DFT results

gas-phase reaction TiCl4 + HF → TiFCl3 + HCl by ωB97M(2)//PBE0-D3(BJ) (remark: not checked against measurements; the barrier from the reactants' complex may be much higher) => one-step enthalpic barrier at 298 K, measured from the isolated reactants 36.3 kJ/mol
InGaZnO₄ in the amorphous state, O atom (bonded to 1 In, 1 Ga and 1 Zn; 2.71 Å from the defect) at an O vacancy holding one H (charge +1; as H on metal; the missing O was bonded to 1 Ga and 2 Zn; nearest metals Ga at 1.7 Å, Zn at 2.2 Å, Zn at 2.3 Å, Ga at 3.2 Å and Ga at 3.4 Å) by r²SCAN (remark: not checked against measurements; a learned potential made the glass; without the cell's charged background, about 0.2 eV higher per unit of positive charge; with the core hole its sign may differ) => O 1s XPS binding energy shift (initial-state approximation) referenced to the mean of all O sites in the defect-free film 0.41 eV, initial-state O 1s core-level binding energy shift relative to the same atom in the defect-free structure 0.20 eV
wurtzite Al₀.₇₅Sc₀.₂₅N with 2.08% Mg and 2.08% Hf on the cation sublattice, zero stress, one Al₃₄Sc₁₂HfMgN₄₈ special quasirandom structure (SQS) by r2SCAN+rVV10 => V/N_cation 22.70 Å^3, unit-cell c/a ratio 1.549, mean u parameter 0.3916
gaseous IrOF2, name: difluorooxoiridium by r2SCAN-D4//ωB97X-D3(BJ) (remark: not checked against measurements; an electronic state is unsure) => vertical detachment energy (VDE) of the anion 3.24 eV
amorphous Al₂O₃ with 7.2 OH per 100 Å² of surface, reaction Zr(NMe2)4 → Zr(NMe2)3* + NMe2* (Zr(NMe2)4 = tetrakis(dimethylamido)zirconium), A = 1.11 nm² per cell by rev-vdW-DF2//r2SCAN+rVV10 (remark: not checked against measurements; one patch of a glass that a learned potential made; other bonds change too; the slab has a lower form) => reaction energy with the products still adsorbed and the surface annealed, referenced to the separated reactants -1.12 eV
amorphous In-Ga-Zn oxide (In:Ga:Zn = 3:1:1), O atom (bonded to 3 In; 3.05 Å from the defect) at an O vacancy (charge +2; the missing O was bonded to 4 In; nearest metals In at 2.3 Å, In at 2.4 Å, In at 2.5 Å, In at 2.6 Å and In at 3.6 Å) by r²SCAN (remark: such values missed their lab check; a learned potential made the glass) => NQCC C_Q for ¹⁷O 5.17 MHz, electric-field-gradient (EFG) asymmetry η 0.61
t-phase ZrO₂ (P42/nmc) with 6.25% Lu (cation-site basis) and 1.56% compensating O vacancies (O-site basis), coherent with the (111) plane of the polar phase at 0% biaxial strain, in its own most stable orientation, one SQS supercell (Zr₃₀Lu₂O₆₃) by r2SCAN+rVV10 => average dynamical charge of Lu, Born (transverse) 3.96 e, average dynamical charge of Zr, Born (transverse) 5.41 e, average dynamical charge of O, Born (transverse) -2.70 e
the reaction AlH3(N(CH3)3)* → AlH3* + N(CH3)3* on Al/Ni-terminated NiAl(110) precovered with 22.4 Ni per nm², 0.94 nm² cell by harmonic transition-state theory on rev-vdW-DF2 (remark: this method missed its lab check on clean surfaces' barriers; the barrier may be far too high, as the path may not begin at the reactant's lowest pose; only an estimate, as no saddle converged; may be too fast, as any rise to the separated fragments isn't counted) => log10 of the probability of reaction per surface impingement from the gas at 300 °C 0.0
HCOOH adsorbed on TiN(111) with a full monolayer of NH at the next N lattice sites, coverage 1.08 × 10¹⁴ cm⁻², molecular state by r2SCAN+rVV10 (remark: an idealized termination) => net atoms-in-molecules (Bader) charge on the adsorbate -0.05 e, ΔΦ 0.34 eV
HF on the fluorinated β-Ga₂O₃(010) surface carrying 2.9 terminal and 8.7 bridging F atoms per nm², coverage 0.73 × 10¹⁴ cm⁻², molecular state by RPBE-D3//r2SCAN+rVV10 (remark: not checked against measurements; the surface is metastable, as it has a lower form) => Ead (negative values indicate attraction to the surface) -0.88 eV
MoO₂Cl₂ adsorbed on the Si-terminated (101̄1) surface of hexagonal MoSi₂ by detailed balance with unit sticking on optB88-vdW//rev-vdW-DF2 (remark: the same calculation in rev-vdW-DF2 missed its lab check on binding energies) => log10(kd/s⁻¹) for desorption at 200 °C -16.3, log10(kd/s⁻¹) for desorption at 300 °C -10.3, log10(kd/s⁻¹) for desorption at 400 °C -6.1
diamond cubic Si (space group Fd-3m), N on Si's site next to Zn on Si's site, charge -1, atom: N with 3 Si at 1.86 Å, part of the defect by HSE06 ΔSCF on r2SCAN geometries (remark: such values missed their lab check; one k-point can split like atoms by about 0.3 eV) => N 1s XPS chemical shift vs. N on the Si site (q = -1) 0.60 eV